Calculated properties

Task: estimate the r2SCAN result for a (103) slab of orthorhombic HfTaSi [#62].
Answer: surface energy σ 2.6 J m⁻²

Task: estimate the r2SCAN result for triclinic Na3GaO2(O2) [#2].
Answer: decomposition energy (negative if stable) 110 meV per atom

Q: What does r2SCAN give for monoclinic CsTlGa2S4 [#15]?
A: The magnetic moment per atom is 0.0 μB/atom.

Task: estimate the r2SCAN result for tetragonal ZnBeO2 [#122].
Answer: electron effective mass for density of states calculations 0.38 m0, hole DOS mass 2.18 m0, smallest splitting between the lowest and next conduction bands near the conduction band minimum 2.90 eV, effective electron mass mn* in the direction of lowest mass 0.38 m0, largest principal value of the conduction-band effective mass tensor 0.41 m0 and energy of the lowest opposite-spin conduction state above the conduction band minimum 0.00 eV

Q: What does r2SCAN give for monoclinic WSb2O6 [#14]?
A: The electronic contribution to the dielectric constant is 5.41, the min. optical phonon freq. (Γ point) is 25 cm^-1 and the frequency of the highest optical mode at the Γ point (LO–TO splitting included) is 984 cm^-1.

Task: estimate the HSE06 result for rhombohedral LiZn2VMoO8 [#146].
Answer: theoretical band gap 4.7 eV

Task: estimate the r2SCAN result for monoclinic strontium pyroniobate [#4].
Answer: ΔHf -3.2 eV per atom

Q: What does the study of a defect in DD-RSH-CAM (with r2SCAN's lattice and size correction) give for substitutional Na on the Ca site (Na_Ca) in monoclinic CaLaAgHgO4 [#10]?
A: The donor ionisation energy EC − ED calculated with DD-RSH-CAM is 4.40 eV, the defect acceptor level above the VBM (DD-RSH-CAM) is 1.46 eV and the DD-RSH-CAM energy separation between the deepest defect level and the nearer of the VBM and CBM is 1.46 eV.

Task: estimate the r2SCAN+D4 result for Y2O2(CO3) [C2/c].
Answer: shear modulus 67 GPa and modulus of elasticity 175 GPa

Q: What does r2SCAN give for monoclinic Ta3NbMn4Co8Sb8 [#5]?
A: The ρ is 9.30 g/cm3, the decomposition energy (negative if stable) is -1 meV per atom, the atomisation energy per atom is 4.50 eV per atom and the total density of states (TDOS) at EF is 0.35 per eV per atom.

Q: What does r2SCAN give for ScHf2TaC4 [R-3m]?
A: The ΔHf is -0.9 eV per atom.

Q: What does r2SCAN give for trigonal bismuth vanadate [#154]?
A: The magnetic moment per atom is 0.0 μB/atom.

Task: estimate the r2SCAN result for interstitial H in InAl2BO6 [Pnma] (remark: may include the filling of a band).
Answer: binding energy of a single interstitial H atom -2.23 eV

Q: What does the study of doping limits (r2SCAN+rVV10, against HSE06's band edges) give for cubic RaB6 [#221]?
A: The Fermi-level limit for hole doping, measured upward from the top of the valence band is -1.28 eV and the n-type doping limit below the CBM is -2.92 eV.

Q: What does r2SCAN give for a neutral S-site vacancy (V_S) in thiospinel nickel cobalt sulfide?
A: The change in net magnetic moment per vacancy is 0.00 Bohr magnetons.

Task: estimate the PBEsol result for W3Al [P4/nmm].
Answer: incompressibility 248 GPa

Q: What does r2SCAN give for cubic TiRhSn [#216]?
A: The ΔHf is -0.6 eV per atom.

Q: What does r2SCAN give for monoclinic Lu12Zr11PO41N [#8]?
A: The ρ is 6.20 g/cm3, the decomposition energy (negative if stable) is 138 meV per atom and the atomisation energy per atom is 7.20 eV per atom.

Task: estimate the r2SCAN result for Ti19N20 [P4/mmm].
Answer: ρ 5.10 g/cm3, decomposition energy (negative if stable) 51 meV per atom, atomisation energy per atom 6.60 eV per atom and total density of states (TDOS) at EF 0.41 per eV per atom

Q: What does r2SCAN give for a (0001) slab of rhombohedral Ba3Si2Te6 [#167]?
A: The surface energy σ is 0.3 J m⁻².

Task: estimate the r2SCAN result for Au2Zr6N5 [R-3m].
Answer: magnetic moment per atom 0.0 μB/atom

Q: What does G0W0@r2SCAN give for orthorhombic BeCN2 [#36]?
A: The theoretical direct QP gap (G₀W₀+SOC) is 3.97 eV and the theoretical G0W0+SOC direct–fundamental gap difference is 1.55 eV.

Task: estimate the HSE06 result for hexagonal RbYO2 [#194].
Answer: theoretical minimum direct energy gap 5.57 eV

Q: What does r2SCAN give for orthorhombic SrSiO2(OH)2 [#19]?
A: The volume per atom is 11 Å^3/atom.

Task: estimate the HSE06 result for rhombohedral AcSCl [#166].
Answer: theoretical minimum direct energy gap 4.35 eV and theoretical Eg^SOC 4.33 eV

Task: estimate the r2SCAN result for a (10-14) slab of rhombohedral LuScSb2 [#166] (slab: large).
Answer: r2SCAN-calculated hydrogen adsorption energy ΔE_H 0.89 eV, r²SCAN adsorption energy of CO -0.76 eV and ΔE(H*) − ΔE(CO*) computed with r2SCAN 1.66 eV

Task: estimate the r2SCAN result for a neutral O-site vacancy (V_O) in triclinic Lu7HfW11SbO48 [#1] (O-rich).
Answer: formation enthalpy 2.2 eV

Task: estimate the r2SCAN result for orthorhombic Hf3Sn7O20 [#65].
Answer: ΔHf -2.4 eV per atom

Task: estimate the r2SCAN result for EuYPd6 [P4/mmm] (remark: the magnetic order is undecided).
Answer: magnetic moment per atom 0.0 μB/atom

Q: What does r2SCAN+rVV10 give for hexagonal GeSi3C4 [#186]?
A: The theoretical band gap is 2.5 eV.

Task: estimate the r2SCAN result for orthorhombic CaFeB2 [#62].
Answer: ρ 4.02 g/cm3, decomposition energy (negative if stable) 167 meV per atom, atomisation energy per atom 4.93 eV per atom and total density of states (TDOS) at EF 0.28 per eV per atom

Task: estimate the r2SCAN result for trigonal Ti2NbAu2B4 [#164].
Answer: ΔHf -0.8 eV per atom